HSE06@PBE predicts that a (010)-oriented monoclinic Zn₃STe₂ surface (Cm) (18.9 Å film) has an ionisation energy of 5.6 eV.
LDA predicts that an atomically thin sheet of Hf₄S₃TeSe₄ (remark: doubtful) has an ionisation energy of 5.4 eV.
PBE gives a (112̄0)-oriented trigonal InGaAl₂N₄ surface (P3m1) (4.9 Å film) an ionisation energy of 5.2 eV.
r²SCAN+D3(BJ) predicts that an atomically thin sheet of BiSbTe₃ (under +0.8% of biaxial strain in its plane) (remark: doubtful) has an ionisation energy of 5.3 eV.
HSE06@PBE predicts that a (010)-oriented monoclinic ordered Si₀.₅Ge₀.₅ surface (C2/c) (11.8 Å film, hydrogen-capped) has an ionisation energy of 4.8 eV.
SCAN gives an atomically thin sheet of rhombohedral ordered In₀.₅Ga₀.₅S (R3m) (2 layers) (remark: doubtful) an ionisation energy of 6.6 eV.
HSE06@PBE gives an atomically thin sheet of orthorhombic SnGeSeTe (Pmc2₁) (1 layer) (remark: doubtful) an ionisation energy of 4.3 eV.
PBE gives the (100) surface of Na3AsSe4 (P-421c) (11.1 Å film) an ionisation energy of 5.6 eV.